{"compound": "Pd3Pt2", "space_group": "#139", "system": "+0.5% biaxial strain in the (110) plane", "method": "EAM (force field)", "remark": "without LO-TO splitting", "highest phonon wavenumber at q = 0 (without LO–TO splitting) [cm-1]": 194}